formula	space group	functional	configurational energy relative to the ordered Pmma structure containing 25% unlike pairs [meV/atom]
In4SbBi3	I4mm	PBE+D3(BJ)	1.052